## alpha-quartz SiO$_{2}$ (P3$_{2}$21), Pt on the Si site, charge 0, spin 1, about C2 symmetry, nucleus: Si with 4 O at 1.60 to 1.62 Å, 3.3 Å from the atom with the most spin, mean of 2 alike
PBEsol on HSE06 geometries results
∫(ρ↑ − ρ↓) dV over the atom's Voronoi cell: 0.006 electrons